At the SevenNet-l3i5 (machine-learned potential) level, tetragonal Ga₅CoFe₄ [#123] shows a volume of 12.3 Å³/atom.